Relaxed structures from a DFT study of interstitial Cr at the coherent twin boundary on (111) in Ge (Fd-3m)

They can include metastable forms, forms that only their symmetry keeps from distorting, and reference structures, such as a clean host or a free molecule. Many lattices were held, and may come from another functional. Learned potentials proposed many of the starting structures, and made any amorphous part.

A periodic cell with the fault and a point defect at one site (1 Cr and 240 Ge atoms, charge +1, net moment 5 μB), relaxed in r2SCAN:
241
Lattice="12.0491 -6.9566 0 0 13.9131 0 0 0 32.8123" pbc="T T T"
Ge 6.02 -3.475 2.434
Ge 10.039 -3.474 2.436
Ge 0 0.001 2.43
Ge 4.02 0 2.435
Ge 8.032 0 2.437
Ge 2.009 3.482 2.435
Ge 6.028 3.481 2.434
Ge 10.038 3.476 2.435
Ge -0.001 6.952 2.434
Ge 4.016 6.957 2.437
Ge 8.029 6.956 2.435
Ge 2.01 10.433 2.436
Ge 8.03 -4.635 3.243
Ge 2.008 -1.158 3.241
Ge 0 2.319 3.242
Ge 4.019 2.321 3.243
Ge 10.042 5.799 3.242
Ge 0 9.274 3.243
Ge 6.026 -1.158 3.256
Ge 10.04 -1.157 3.256
Ge 8.032 2.319 3.256
Ge 2.009 5.799 3.256
Ge 6.023 5.798 3.256
Ge 4.017 9.275 3.256
Ge 7.984 -4.61 5.698
Ge 2.024 -1.169 5.7
Ge 6.022 -1.157 5.711
Ge 10.04 -1.161 5.711
Ge -0.001 2.339 5.701
Ge 4.062 2.347 5.698
Ge 8.034 2.321 5.711
Ge 12.048 2.265 5.698
Ge 2.008 5.796 5.711
Ge 6.026 5.799 5.711
Ge 10.024 5.789 5.701
Ge 4.013 9.277 5.711
Ge 9.994 -5.768 6.508
Ge 4.025 -2.322 6.547
Ge 8.031 -2.304 6.546
Ge 2.055 1.188 6.508
Ge 6.037 1.155 6.546
Ge 10.03 1.152 6.546
Ge 0 4.649 6.547
Ge 8.025 4.634 6.546
Ge 4.018 4.653 6.546
Ge 2.019 8.109 6.546
Ge 6.012 8.112 6.546
Ge 0.001 11.54 6.508
Cr -0.001 0 7.785
Ge 4.025 -2.322 9.022
Ge 8.031 -2.304 9.023
Ge 6.037 1.156 9.023
Ge 10.03 1.152 9.023
Ge 0 4.649 9.022
Ge 8.025 4.634 9.022
Ge 4.018 4.653 9.023
Ge 2.019 8.109 9.023
Ge 6.012 8.112 9.023
Ge 9.994 -5.768 9.06
Ge 2.055 1.188 9.06
Ge 0.001 11.541 9.06
Ge 7.985 -4.61 9.87
Ge 2.024 -1.169 9.868
Ge 6.022 -1.157 9.858
Ge 10.04 -1.161 9.858
Ge -0.001 2.339 9.868
Ge 4.062 2.347 9.87
Ge 8.034 2.321 9.858
Ge 2.008 5.796 9.858
Ge 6.026 5.799 9.858
Ge 10.024 5.789 9.867
Ge -0.001 9.222 9.87
Ge 4.013 9.277 9.858
Ge 8.031 -4.635 12.325
Ge 2.008 -1.158 12.327
Ge 6.026 -1.158 12.313
Ge 10.041 -1.157 12.313
Ge 0.001 2.319 12.327
Ge 4.02 2.321 12.325
Ge 8.033 2.319 12.313
Ge 2.01 5.799 12.313
Ge 6.024 5.799 12.313
Ge 10.042 5.798 12.326
Ge 0.001 9.274 12.325
Ge 4.018 9.275 12.313
Ge 6.02 -3.475 13.134
Ge 10.04 -3.474 13.133
Ge 0 0 13.138
Ge 4.02 0 13.133
Ge 8.033 0.001 13.131
Ge 2.009 3.482 13.133
Ge 6.029 3.481 13.134
Ge 10.039 3.476 13.133
Ge 0 6.952 13.134
Ge 4.016 6.957 13.131
Ge 8.029 6.956 13.133
Ge 2.011 10.432 13.133
Ge 6.024 -3.477 15.591
Ge 10.041 -3.478 15.591
Ge 0.001 0 15.595
Ge 4.018 0.001 15.591
Ge 8.034 0 15.588
Ge 2.01 3.479 15.591
Ge 6.027 3.479 15.591
Ge 10.042 3.477 15.591
Ge 0.001 6.955 15.591
Ge 4.018 6.957 15.588
Ge 8.033 6.957 15.591
Ge 2.009 10.434 15.591
Ge 10.04 -5.797 16.406
Ge 4.016 -2.319 16.407
Ge 8.032 -2.318 16.406
Ge 2.01 1.16 16.406
Ge 6.026 1.159 16.406
Ge 10.041 1.158 16.406
Ge 0 4.636 16.407
Ge 4.018 4.638 16.406
Ge 8.034 4.638 16.407
Ge 2.009 8.114 16.406
Ge 6.024 8.116 16.406
Ge 0 11.593 16.406
Ge 10.041 -5.797 18.864
Ge 4.017 -2.319 18.864
Ge 8.033 -2.319 18.863
Ge 2.01 1.159 18.864
Ge 6.026 1.159 18.863
Ge 10.042 1.158 18.863
Ge 0.001 4.637 18.864
Ge 4.018 4.638 18.863
Ge 8.034 4.637 18.864
Ge 2.009 8.115 18.863
Ge 6.025 8.116 18.863
Ge 0.001 11.593 18.863
Ge 8.033 -4.638 19.678
Ge 2.008 -1.16 19.678
Ge 6.025 -1.16 19.678
Ge 10.041 -1.161 19.678
Ge 0 2.318 19.678
Ge 4.017 2.318 19.678
Ge 8.034 2.318 19.678
Ge 2.009 5.796 19.678
Ge 6.025 5.796 19.678
Ge 10.042 5.796 19.678
Ge 0 9.274 19.678
Ge 4.016 9.274 19.678
Ge 8.034 -4.638 22.132
Ge 2.01 -1.16 22.132
Ge 6.026 -1.16 22.132
Ge 10.042 -1.16 22.132
Ge 0.001 2.318 22.132
Ge 4.018 2.318 22.132
Ge 8.035 2.318 22.132
Ge 2.01 5.796 22.132
Ge 6.026 5.797 22.132
Ge 10.042 5.797 22.132
Ge 0.001 9.275 22.132
Ge 4.017 9.275 22.132
Ge 6.025 -3.479 22.951
Ge 10.041 -3.48 22.951
Ge 0.001 -0.001 22.951
Ge 4.017 -0.001 22.951
Ge 8.033 -0.001 22.951
Ge 2.009 3.477 22.951
Ge 6.025 3.477 22.95
Ge 10.042 3.477 22.951
Ge 0.001 6.955 22.951
Ge 4.017 6.955 22.951
Ge 8.033 6.956 22.951
Ge 2.008 10.434 22.951
Ge 6.025 -3.479 25.428
Ge 10.041 -3.48 25.429
Ge 0.001 -0.001 25.428
Ge 4.017 -0.001 25.429
Ge 8.033 -0.001 25.429
Ge 2.009 3.477 25.429
Ge 6.025 3.477 25.428
Ge 10.042 3.477 25.429
Ge 0 6.955 25.428
Ge 4.017 6.955 25.429
Ge 8.033 6.956 25.429
Ge 2.008 10.434 25.429
Ge 8.034 -4.638 26.247
Ge 2.009 -1.16 26.247
Ge 6.026 -1.16 26.247
Ge 10.042 -1.16 26.247
Ge 0.001 2.318 26.247
Ge 4.018 2.319 26.247
Ge 8.034 2.318 26.247
Ge 2.01 5.796 26.247
Ge 6.026 5.797 26.247
Ge 10.042 5.797 26.247
Ge 0.001 9.274 26.247
Ge 4.017 9.275 26.247
Ge 8.032 -4.638 28.702
Ge 2.007 -1.16 28.702
Ge 6.024 -1.16 28.702
Ge 10.04 -1.161 28.702
Ge -0.001 2.318 28.702
Ge 4.016 2.318 28.702
Ge 8.033 2.318 28.702
Ge 2.008 5.796 28.702
Ge 6.024 5.796 28.702
Ge 10.041 5.796 28.702
Ge -0.001 9.274 28.702
Ge 4.015 9.274 28.702
Ge 10.041 -5.797 29.516
Ge 4.016 -2.319 29.516
Ge 8.032 -2.319 29.517
Ge 2.009 1.159 29.516
Ge 6.025 1.159 29.517
Ge 10.041 1.158 29.517
Ge 0 4.637 29.516
Ge 4.017 4.638 29.517
Ge 8.033 4.637 29.516
Ge 2.008 8.115 29.517
Ge 6.024 8.116 29.517
Ge 0 11.593 29.516
Ge 10.039 -5.797 31.974
Ge 4.015 -2.319 31.973
Ge 8.031 -2.319 31.974
Ge 2.009 1.16 31.974
Ge 6.025 1.159 31.974
Ge 10.04 1.158 31.974
Ge -0.001 4.636 31.973
Ge 4.017 4.638 31.974
Ge 8.033 4.638 31.973
Ge 2.008 8.114 31.974
Ge 6.023 8.116 31.974
Ge -0.001 11.592 31.974
Ge 6.023 -3.477 32.789
Ge 10.04 -3.478 32.79
Ge 0 0 32.785
Ge 4.017 0.001 32.789
Ge 8.033 0 32.792
Ge 2.009 3.479 32.789
Ge 6.026 3.479 32.789
Ge 10.041 3.477 32.789
Ge 0 6.955 32.789
Ge 4.017 6.957 32.792
Ge 8.032 6.957 32.789
Ge 2.008 10.434 32.79

A periodic cell with the fault and a point defect at one site (1 Cr and 240 Ge atoms, charge +1, net moment 5 μB), relaxed in r2SCAN:
241
Lattice="12.0491 -6.9566 0 0 13.9131 0 0 0 32.8123" pbc="T T T"
Ge 6.029 -3.481 2.436
Ge 10.042 -3.481 2.435
Ge 4.023 -0.006 2.435
Ge 8.033 0 2.434
Ge 2.012 3.476 2.43
Ge 6.032 3.475 2.434
Ge 10.046 3.476 2.437
Ge 0.004 6.958 2.434
Ge 4.022 6.957 2.435
Ge 8.042 6.956 2.434
Ge 2.013 10.427 2.434
Ge 0.002 13.908 2.434
Ge 10.044 -1.16 3.243
Ge 0.006 2.317 3.242
Ge 4.021 2.317 3.241
Ge 2.013 5.794 3.241
Ge 6.032 5.796 3.243
Ge 2.014 12.749 3.243
Ge 8.037 -4.64 3.255
Ge 6.03 -1.163 3.255
Ge 8.039 2.318 3.255
Ge 10.046 5.794 3.256
Ge 0.005 9.275 3.255
Ge 4.023 9.274 3.255
Ge 8.038 -4.639 5.71
Ge 12.036 -4.649 5.701
Ge 6.025 -1.161 5.71
Ge 9.996 -1.134 5.698
Ge 4.037 2.306 5.7
Ge 8.034 2.318 5.71
Ge 2.011 5.813 5.7
Ge 6.074 5.821 5.698
Ge 10.047 5.795 5.71
Ge 0.003 9.27 5.71
Ge 4.021 9.27 5.71
Ge 2.012 12.697 5.698
Ge 8.024 -2.326 6.546
Ge 12.004 -2.292 6.507
Ge 2.013 1.103 6.508
Ge 6.038 1.152 6.546
Ge 10.043 1.172 6.546
Ge 8.05 4.631 6.545
Ge 12.042 4.627 6.545
Ge 4.067 4.662 6.508
Ge 2.013 8.124 6.546
Ge 6.031 8.127 6.546
Ge 10.037 8.109 6.546
Ge 4.032 11.583 6.545
Cr 2.008 3.48 7.786
Ge 8.023 -2.326 9.023
Ge 6.038 1.152 9.022
Ge 10.044 1.172 9.022
Ge 8.05 4.63 9.022
Ge 12.043 4.627 9.022
Ge 2.013 8.124 9.021
Ge 6.031 8.127 9.023
Ge 10.037 8.109 9.021
Ge 4.032 11.583 9.022
Ge 12.003 -2.292 9.061
Ge 2.013 1.103 9.06
Ge 4.067 4.662 9.06
Ge 8.038 -4.639 9.858
Ge 12.036 -4.649 9.868
Ge 6.025 -1.161 9.858
Ge 9.995 -1.134 9.871
Ge 4.036 2.306 9.868
Ge 8.034 2.318 9.858
Ge 2.011 5.814 9.868
Ge 6.074 5.821 9.87
Ge 10.047 5.795 9.857
Ge 0.004 9.27 9.857
Ge 4.021 9.27 9.858
Ge 2.012 12.697 9.87
Ge 8.037 -4.639 12.312
Ge 6.03 -1.162 12.313
Ge 10.044 -1.16 12.325
Ge 0.006 2.317 12.327
Ge 4.021 2.318 12.327
Ge 8.039 2.317 12.312
Ge 2.013 5.795 12.327
Ge 6.032 5.796 12.325
Ge 10.045 5.794 12.312
Ge 0.005 9.275 12.312
Ge 4.023 9.274 12.312
Ge 2.013 12.749 12.325
Ge 6.029 -3.48 13.131
Ge 10.042 -3.481 13.133
Ge 4.023 -0.005 13.133
Ge 8.032 0 13.134
Ge 2.012 3.476 13.138
Ge 6.033 3.475 13.133
Ge 10.045 3.476 13.13
Ge 0.003 6.958 13.133
Ge 4.022 6.957 13.133
Ge 8.041 6.957 13.133
Ge 2.013 10.427 13.133
Ge 0.002 13.908 13.133
Ge 6.029 -3.48 15.588
Ge 10.045 -3.48 15.591
Ge 0.005 -0.003 15.591
Ge 4.021 -0.003 15.591
Ge 8.036 -0.001 15.591
Ge 2.013 3.477 15.595
Ge 6.031 3.477 15.591
Ge 10.046 3.477 15.588
Ge 0.004 6.956 15.591
Ge 4.022 6.955 15.591
Ge 8.039 6.955 15.591
Ge 2.013 10.432 15.591
Ge 10.045 -5.799 16.406
Ge 4.021 -2.322 16.406
Ge 8.036 -2.32 16.406
Ge 2.012 1.156 16.406
Ge 6.028 1.158 16.406
Ge 10.044 1.158 16.406
Ge 0.003 4.636 16.406
Ge 4.022 4.636 16.406
Ge 8.038 4.636 16.406
Ge 2.013 8.113 16.406
Ge 6.029 8.114 16.406
Ge 0.004 11.591 16.406
Ge 10.046 -5.799 18.863
Ge 4.021 -2.321 18.863
Ge 8.037 -2.321 18.863
Ge 2.013 1.157 18.863
Ge 6.029 1.158 18.864
Ge 10.045 1.158 18.863
Ge 0.004 4.636 18.863
Ge 4.021 4.636 18.863
Ge 8.038 4.636 18.863
Ge 2.013 8.114 18.863
Ge 6.029 8.115 18.863
Ge 0.004 11.592 18.863
Ge 8.037 -4.64 19.678
Ge 2.012 -1.162 19.678
Ge 6.028 -1.162 19.678
Ge 10.044 -1.161 19.677
Ge 0.004 2.317 19.678
Ge 4.02 2.317 19.678
Ge 8.037 2.317 19.678
Ge 2.012 5.795 19.678
Ge 6.029 5.795 19.677
Ge 10.045 5.795 19.678
Ge 0.004 9.273 19.678
Ge 4.02 9.273 19.678
Ge 8.038 -4.639 22.132
Ge 2.013 -1.161 22.132
Ge 6.029 -1.161 22.132
Ge 10.045 -1.161 22.132
Ge 0.005 2.318 22.132
Ge 4.021 2.317 22.132
Ge 8.037 2.317 22.132
Ge 2.013 5.796 22.132
Ge 6.029 5.796 22.132
Ge 10.046 5.796 22.132
Ge 0.005 9.274 22.132
Ge 4.021 9.274 22.132
Ge 6.028 -3.48 22.95
Ge 10.045 -3.48 22.951
Ge 0.004 -0.002 22.95
Ge 4.02 -0.002 22.951
Ge 8.036 -0.002 22.951
Ge 2.012 3.476 22.951
Ge 6.028 3.476 22.95
Ge 10.045 3.476 22.951
Ge 0.004 6.954 22.95
Ge 4.02 6.954 22.951
Ge 8.037 6.955 22.951
Ge 2.012 10.433 22.951
Ge 6.028 -3.48 25.428
Ge 10.044 -3.48 25.428
Ge 0.004 -0.002 25.428
Ge 4.02 -0.002 25.428
Ge 8.036 -0.002 25.428
Ge 2.012 3.476 25.428
Ge 6.028 3.477 25.428
Ge 10.044 3.477 25.428
Ge 0.003 6.955 25.428
Ge 4.02 6.955 25.428
Ge 8.036 6.955 25.428
Ge 2.011 10.433 25.428
Ge 8.037 -4.639 26.247
Ge 2.012 -1.161 26.247
Ge 6.029 -1.161 26.247
Ge 10.045 -1.161 26.247
Ge 0.004 2.318 26.247
Ge 4.021 2.318 26.247
Ge 8.037 2.318 26.246
Ge 2.012 5.796 26.246
Ge 6.029 5.796 26.247
Ge 10.045 5.796 26.247
Ge 0.004 9.274 26.247
Ge 4.021 9.274 26.247
Ge 8.037 -4.64 28.701
Ge 2.012 -1.162 28.701
Ge 6.028 -1.162 28.701
Ge 10.044 -1.162 28.702
Ge 0.004 2.317 28.701
Ge 4.02 2.316 28.701
Ge 8.036 2.317 28.701
Ge 2.012 5.794 28.701
Ge 6.029 5.795 28.701
Ge 10.045 5.795 28.701
Ge 0.003 9.273 28.701
Ge 4.02 9.273 28.701
Ge 10.046 -5.799 29.516
Ge 4.021 -2.321 29.516
Ge 8.037 -2.321 29.516
Ge 2.013 1.157 29.515
Ge 6.029 1.157 29.515
Ge 10.045 1.158 29.516
Ge 0.004 4.636 29.516
Ge 4.021 4.636 29.516
Ge 8.038 4.636 29.516
Ge 2.013 8.113 29.515
Ge 6.029 8.114 29.516
Ge 0.005 11.592 29.516
Ge 10.046 -5.799 31.973
Ge 4.021 -2.323 31.973
Ge 8.036 -2.321 31.973
Ge 2.013 1.156 31.973
Ge 6.028 1.157 31.973
Ge 10.044 1.158 31.974
Ge 0.003 4.636 31.973
Ge 4.022 4.636 31.973
Ge 8.039 4.636 31.973
Ge 2.013 8.113 31.973
Ge 6.03 8.114 31.973
Ge 0.004 11.591 31.973
Ge 6.03 -3.481 32.791
Ge 10.045 -3.48 32.789
Ge 0.005 -0.003 32.789
Ge 4.022 -0.003 32.789
Ge 8.037 -0.001 32.789
Ge 2.013 3.476 32.785
Ge 6.031 3.477 32.788
Ge 10.046 3.477 32.791
Ge 0.004 6.955 32.788
Ge 4.022 6.955 32.789
Ge 8.039 6.955 32.789
Ge 2.013 10.431 32.789

A periodic cell with the fault and a point defect at one site (1 Cr and 240 Ge atoms, charge +1, net moment 5 μB), relaxed in r2SCAN:
241
Lattice="12.0491 -6.9566 0 0 13.9131 0 0 0 32.8123" pbc="T T T"
Ge 6.027 -3.48 2.447
Ge 10.042 -3.478 2.447
Ge 0.001 -0.001 2.448
Ge 4.018 -0.001 2.448
Ge 8.035 -0.001 2.448
Ge 2.01 3.478 2.448
Ge 6.027 3.478 2.448
Ge 10.044 3.478 2.447
Ge 0.001 6.957 2.447
Ge 4.018 6.956 2.448
Ge 8.035 6.957 2.447
Ge 2.01 10.433 2.447
Ge 8.035 -4.638 3.263
Ge 2.01 -1.161 3.261
Ge 6.027 -1.161 3.261
Ge 10.044 -1.16 3.263
Ge 0.001 2.319 3.261
Ge 4.019 2.318 3.263
Ge 8.037 2.319 3.261
Ge 2.01 5.798 3.261
Ge 6.028 5.798 3.261
Ge 10.043 5.797 3.263
Ge 0.003 9.275 3.263
Ge 4.019 9.275 3.263
Ge 8.033 -4.639 5.718
Ge 12.046 -4.638 5.715
Ge 6.026 -1.165 5.715
Ge 10.041 -1.161 5.718
Ge 4.016 2.317 5.719
Ge 8.037 2.319 5.715
Ge 2.006 5.798 5.715
Ge 6.028 5.798 5.715
Ge 10.041 5.796 5.718
Ge 0 9.274 5.718
Ge 4.017 9.274 5.718
Ge 2.008 12.748 5.715
Ge 4.017 -2.32 6.537
Ge 8.035 -2.321 6.538
Ge 2.005 1.156 6.528
Ge 6.03 1.156 6.528
Ge 10.043 1.158 6.538
Ge 0.001 4.637 6.538
Ge 4.017 4.642 6.528
Ge 8.034 4.637 6.538
Ge 2.009 8.117 6.538
Ge 6.026 8.116 6.538
Ge 10.041 8.115 6.538
Ge 0 11.593 6.538
Ge 8.035 -2.321 9.016
Ge 12.047 -2.318 9.016
Ge 1.987 1.147 9.005
Ge 6.046 1.147 9.005
Ge 10.044 1.158 9.016
Ge 8.035 4.638 9.016
Ge 12.047 4.635 9.016
Ge 4.017 4.662 9.005
Ge 2.008 8.118 9.016
Ge 6.026 8.118 9.016
Ge 10.038 8.114 9.016
Ge 4.017 11.591 9.016
Ge 4.016 2.318 9.745
Ge 8.032 -4.639 9.84
Ge 12.042 -4.636 9.838
Ge 6.025 -1.167 9.838
Ge 10.039 -1.16 9.839
Ge 8.038 2.32 9.838
Ge 2.002 5.8 9.838
Ge 6.029 5.8 9.838
Ge 10.041 5.796 9.839
Ge 0 9.274 9.84
Ge 4.016 9.273 9.839
Ge 2.007 12.746 9.838
Ge 4.017 2.319 12.184
Ge 8.033 -4.638 12.295
Ge 12.036 -4.648 12.294
Ge 6.04 -1.166 12.294
Ge 10.044 -1.161 12.294
Ge 8.046 2.309 12.294
Ge 2.01 5.814 12.294
Ge 6.023 5.814 12.294
Ge 10.038 5.795 12.294
Ge 0 9.276 12.295
Ge 4.017 9.279 12.294
Ge 1.993 12.747 12.294
Ge 10.037 -3.477 13.117
Ge 4.016 -0.029 13.102
Ge 8.039 -0.004 13.118
Ge 12.045 0.002 13.116
Ge 1.982 3.493 13.102
Ge 6.05 3.493 13.102
Ge 10.044 3.48 13.117
Ge 4.016 6.964 13.118
Ge 8.036 6.959 13.117
Ge 12.042 6.952 13.118
Ge 2.008 10.43 13.117
Ge 6.024 10.43 13.117
Cr 4.016 2.32 14.764
Ge 10.02 -3.484 15.574
Ge 4.017 -0.11 15.621
Ge 8.045 -0.005 15.573
Ge 12.045 0.022 15.574
Ge 1.912 3.536 15.622
Ge 6.121 3.534 15.622
Ge 10.062 3.473 15.574
Ge 4.017 6.971 15.573
Ge 8.038 6.979 15.574
Ge 12.039 6.951 15.573
Ge 1.992 10.421 15.574
Ge 6.041 10.421 15.574
Ge 10.045 -5.792 16.412
Ge 8.027 -2.317 16.412
Ge 11.969 -2.272 16.441
Ge 1.984 1.147 16.426
Ge 6.048 1.146 16.426
Ge 10.037 1.165 16.412
Ge 4.016 4.666 16.426
Ge 8.111 4.684 16.441
Ge 2.006 8.111 16.412
Ge 6.027 8.111 16.412
Ge 4.016 11.504 16.441
Ge 0.005 11.596 16.412
Ge 10.04 -5.796 18.87
Ge 8.033 -2.319 18.87
Ge 12.045 -2.315 18.895
Ge 2.01 1.161 18.884
Ge 6.024 1.162 18.884
Ge 10.043 1.161 18.87
Ge 4.017 4.637 18.884
Ge 8.038 4.641 18.895
Ge 2.008 8.118 18.87
Ge 6.027 8.118 18.87
Ge 0.001 11.594 18.87
Ge 4.017 11.59 18.895
Ge 8.033 -4.637 19.689
Ge 12.045 -4.639 19.693
Ge 6.028 -1.161 19.693
Ge 10.033 -1.154 19.697
Ge 4.016 2.32 19.696
Ge 8.037 2.317 19.693
Ge 2.008 5.802 19.693
Ge 6.025 5.803 19.693
Ge 10.049 5.802 19.697
Ge 0 9.276 19.689
Ge 4.016 9.267 19.696
Ge 2.004 12.752 19.693
Ge 8.035 -4.636 22.144
Ge 2.01 -1.159 22.147
Ge 6.026 -1.158 22.147
Ge 10.04 -1.156 22.15
Ge 0.001 2.321 22.147
Ge 4.018 2.32 22.15
Ge 8.035 2.321 22.148
Ge 2.009 5.799 22.147
Ge 6.027 5.8 22.147
Ge 10.045 5.8 22.15
Ge 0.002 9.277 22.144
Ge 4.018 9.274 22.15
Ge 6.026 -3.478 22.965
Ge 10.04 -3.477 22.966
Ge 0.002 0.002 22.968
Ge 4.017 0 22.966
Ge 8.032 0.002 22.969
Ge 2.008 3.48 22.966
Ge 6.026 3.48 22.965
Ge 10.043 3.48 22.966
Ge 0 6.959 22.965
Ge 4.017 6.956 22.968
Ge 8.034 6.959 22.966
Ge 2.009 10.435 22.966
Ge 6.026 -3.478 25.442
Ge 10.042 -3.477 25.443
Ge 0.002 0.001 25.445
Ge 4.017 0.001 25.443
Ge 8.033 0.001 25.445
Ge 2.009 3.479 25.443
Ge 6.026 3.479 25.442
Ge 10.042 3.479 25.443
Ge 0.001 6.958 25.442
Ge 4.017 6.957 25.445
Ge 8.034 6.958 25.443
Ge 2.009 10.435 25.443
Ge 8.035 -4.636 26.262
Ge 2.011 -1.158 26.262
Ge 6.026 -1.158 26.262
Ge 10.043 -1.158 26.261
Ge 0.002 2.321 26.262
Ge 4.018 2.32 26.261
Ge 8.035 2.321 26.262
Ge 2.01 5.798 26.262
Ge 6.027 5.798 26.262
Ge 10.043 5.799 26.262
Ge 0.002 9.277 26.262
Ge 4.019 9.277 26.261
Ge 8.034 -4.637 28.716
Ge 2.01 -1.159 28.716
Ge 6.025 -1.159 28.716
Ge 10.042 -1.159 28.716
Ge 0.001 2.32 28.717
Ge 4.017 2.319 28.716
Ge 8.034 2.32 28.716
Ge 2.009 5.797 28.716
Ge 6.026 5.797 28.716
Ge 10.042 5.798 28.716
Ge 0.001 9.276 28.716
Ge 4.017 9.276 28.716
Ge 10.043 -5.796 29.53
Ge 4.018 -2.318 29.531
Ge 8.034 -2.318 29.53
Ge 2.01 1.16 29.531
Ge 6.026 1.16 29.53
Ge 10.043 1.16 29.53
Ge 0.002 4.639 29.531
Ge 4.018 4.638 29.531
Ge 8.034 4.638 29.531
Ge 2.01 8.116 29.53
Ge 6.026 8.117 29.53
Ge 0.002 11.595 29.53
Ge 10.043 -5.797 31.987
Ge 4.018 -2.319 31.988
Ge 8.034 -2.319 31.987
Ge 2.01 1.159 31.988
Ge 6.026 1.159 31.988
Ge 10.042 1.16 31.987
Ge 0.002 4.638 31.988
Ge 4.018 4.638 31.988
Ge 8.035 4.638 31.988
Ge 2.01 8.116 31.987
Ge 6.026 8.115 31.987
Ge 0.002 11.594 31.987
Ge 6.027 -3.479 32.802
Ge 10.043 -3.478 32.802
Ge 0.002 0 32.803
Ge 4.019 0 32.803
Ge 8.035 0 32.803
Ge 2.011 3.478 32.803
Ge 6.027 3.478 32.803
Ge 10.044 3.479 32.802
Ge 0.002 6.957 32.802
Ge 4.019 6.957 32.803
Ge 8.036 6.957 32.802
Ge 2.011 10.435 32.802
